First-principles data

crystal  symmetry  case  method  result
MoSeTe  Pm  -  DFT-LDA  average DOS within approximately ±0.4 eV of the Fermi level 0.356 states/eV per atom
V2TiHfO8  Pm  Cl substituting for O (Cl_O) (site 6 of 8), 12.5% Cl doping  GGA-PBEsol  average DOS within approximately ±0.4 eV of the Fermi level 0.248 states/eV per atom; near-EF spin polarization 95.95 %; M_tot per cell 3 Bohr magnetons; highest spin magnetic moment among all atomic sites 1.628 Bohr magnetons